- La3Rh2Ge7 [Cmmm]: r²SCAN worst-axis ρ_0λ 38.0 ×10⁻¹⁶ Ω m²
- cubic Rh7Lu4Ge6 [Im-3m, #229]: r²SCAN bulk elastic modulus 156 GPa